First-principles data

Al3TlAs4 (space group #121) by r2SCAN+rVV10 => shear modulus 38 GPa, Young's modulus 96 GPa
MgLi2Se2 (space group #164) by r2SCAN+rVV10 => shear modulus 30 GPa, Young's modulus 76 GPa
Sc2S3 (space group #176) by r2SCAN => shear modulus 33 GPa, Young's modulus 81 GPa
Cu3Si (space group Pm-3m) by PBEsol => shear modulus 66 GPa, Young's modulus 174 GPa
Al2SrGeO6 (space group #14) by r2SCAN => shear modulus 74 GPa, Young's modulus 189 GPa
SnPtO4 (space group #65) by r2SCAN => shear modulus 75 GPa, Young's modulus 202 GPa
alpha-GeSe by r2SCAN => shear modulus 16 GPa, Young's modulus 39 GPa
La4TiV4O15 (space group C2/c) by r2SCAN => shear modulus 84 GPa, Young's modulus 218 GPa
OsIr3Al4 (space group R-3m) by r2SCAN => shear modulus 151 GPa, Young's modulus 378 GPa
NbZrO3N (space group #2) by r2SCAN => shear modulus 104 GPa, Young's modulus 271 GPa
WO2 (space group #194) by r2SCAN+rVV10 => shear modulus 69 GPa, Young's modulus 173 GPa
BiSnPSe (space group #160) by r2SCAN => shear modulus 25 GPa, Young's modulus 63 GPa
NbMg2LaN4 (space group #121) by r2SCAN => shear modulus 52 GPa, Young's modulus 136 GPa
wolframite NbInO4 by r2SCAN => shear modulus 68 GPa, Young's modulus 181 GPa
In8Ag2Rh7 (space group #139) by PBEsol => shear modulus 48 GPa, Young's modulus 130 GPa
CaNi4Sn2 (space group I4/mcm) by r2SCAN => shear modulus 35 GPa, Young's modulus 96 GPa